First-principles data

HSE06-D3(BJ) on r2SCAN+rVV10 geometries gives a bilayer of PtSSe (Se-Pt-S from the bottom) on PtSe2 in AbC CaB stacking (sites lettered from the bottom, anions in capitals, strained to a common lattice) (remark: not checked against measurements) a dipole potential step (upper vacuum relative to lower vacuum) of -758.2 mV.